Calculated properties

- antiparallel bilayer of GaS on H-MoTe2 in AbA CbbC stacking, sites lettered from the bottom, anions in capitals, strained to a common lattice: LDA (remark: not checked against measurements) energy relative to AbA BaaB stacking 20.77 meV per unit cell, interlayer spacing d (between the facing atomic planes) 3.266 Å, electrostatic potential step Δφ across the slab (vacuum above minus below) 8.7 mV, interlayer shear mode frequency in the rigid-layer approximation 13.1 1/cm, LB mode frequency (rigid-layer approximation) 23.9 1/cm
- cation-deficient rocksalt GaN with 6.25% Ge and 2.08% compensating vacancies on the cation sublattice, stress-free, one quasi-random Ga44Ge3N48 cell: r²SCAN (remark: not checked against measurements) lattice parameter a 4.216 Å
- Si₀.₅Ge₀.₅(100)-(2×1) with H-capped dimers (one H per dimer atom) and adsorbed PCl₃, coverage 0.82 per nm², intact: RPBE-D3//r2SCAN+rVV10 (remark: not checked against measurements; one random arrangement of the alloy) E_ads (negative for stable adsorption) -0.32 eV
- m-ZrO₂, interstitial fluorine (Fᵢ), net spin 2 μB at charge +1 and 1 μB at charge 0, in a metastable form at charge 0: r²SCAN (remark: the same atoms are lower as another defect; from an extrapolated curve; such barriers missed their lab check, and real ones can be far lower) Marcus barrier height for electron trapping at the defect with charge +1 2.08 eV